DFT results

InGa2PAs2 (space group Imm2) was studied in r2SCAN meta-GGA, where its unit cell dimension a equals 4.044 Å, its lattice constant b equals 4.059 Å, its length of lattice vector c equals 17.32 Å, its crystal density equals 5.082 g/cc and its ⟨d$_{NN}$⟩ equals 2.454 Å.
HfK$_2$H$_6$ (space group P$\bar{6}$2m) ((0001) in-plane biaxial strain of +1.5%) was studied in TM, where its calculated smallest direct gap equals 4.260 eV.
SnCdPb$_2$Te$_4$ (space group R$\bar{3}$m) was studied in DFT-LDA, where its volume equals 30 Å³ per atom.
Within rVV10, Ti$_3$HfS$_3$Se$_5$ (space group P3m1) is found to have an elastic stiffness coefficient c$_{33}$ of 42.63 GPa, an elastic stiffness coefficient c$_{44}$ of 11.47 GPa and a Voigt-Reuss-Hill Poisson ratio ν$_{VRH}$ of 0.245.